Simulation summary

PbSO₄ (Pnma, No. 62) was studied in r²SCAN, where its effective mass of electrons equals 1.70 m_e. Within r2SCAN+U+rVV10, FrMnBr₃ (P6₃/mmc, No. 194) is found to have an effective mass of electrons of 1.90 m_e. Within r2SCAN+rVV10, La3YTe6 (Pnnm) is found to have an effective mass of electrons of 0.41 m_e. Pb2Pa2S7 (Imm2) was studied in r²SCAN, where its effective mass of electrons equals 10.00 m_e. Within r²SCAN, AgBiSCl₂ (Cmcm, No. 63) is found to have an effective mass of electrons of 0.39 m_e. Cs2SnP2Se6 (P21/c) was studied in r2SCAN+rVV10, where its effective mass of electrons equals 1.50 m_e. RbLiRuCl₆ (P312, No. 149) was studied in r2SCAN+rVV10, where its effective mass of electrons equals 13.00 m_e. K2LiRhH6 (P-3m1) was studied in r²SCAN, where its effective mass of electrons equals 0.84 m_e. Within r2SCAN+U, U₂O₂Cl₄F (Cmmm, No. 65) is found to have an effective mass of electrons of 3.10 m_e. Cd₂(CN₂)F₂ (C2/m, No. 12) was studied in r²SCAN, where its effective mass of electrons equals 0.66 m_e. Within r²SCAN, Na₂LiAlP₂ (Cmce, No. 64) is found to have an effective mass of electrons of 0.64 m_e. BaMg₂Bi₂ (P-3m1, No. 164) was studied in r2SCAN+rVV10, where its effective mass of electrons equals 0.34 m_e.